First-principles data

formula  space group  theory  remark  energy relative to the composition-weighted average of Ba3Sc4O9 and Sr3Sc4O9 in their R-3m forms [meV per atom]
rhombohedral Sc4Sr2BaO9  R-3m, #166  SevenNet-0 (machine-learned potential)  doubtful: the cell and its end members may not have kept one structure  -8.997